Compound, Space group, Theory, Remark, Result
BaScIn2 intermetallic, "P4/mmm, No. 123", AM05, doubtful: it includes the strain energy of another functional's geometry, formation energy from the elements -0.42 eV atom⁻¹
K2HOCl, "P2_1/m, No. 11", DSH, -, theoretical VBM–CBM gap 8.43 eV
ordered Cd2PtIn0.5Al0.5, "P-6m2, No. 187", HSE06 hybrid DFT, -, bulk modulus K 105 GPa
Fe3MnB2 (iron manganese boride), "Fmm2, No. 42", PET-OMat-S (machine-learned potential), -, atomic volume 9.0 A^3/atom